Simulation summary

At the r2SCAN level, the (001) surface of YZr4N4 (I4/m) (4.5 Å film) shows a specific surface energy of 1.53 J/m2. According to PBEsol, Zr₂ScPt₃Zn₃ (Amm2) has an E_form of -0.85 eV atom⁻¹.